Calculated properties

r²SCAN run on Cs1 F1 I1 [I4/mmm] finished: formation energy = -1.94 eV/atom
r2SCAN+rVV10 run on Os1 Se1 Sn1 [Pmn2_1] finished: density = 10.94 g/cc, ΔE vs. competing phases = 191 meV/atom, atomization energy per atom = 4.99 eV/atom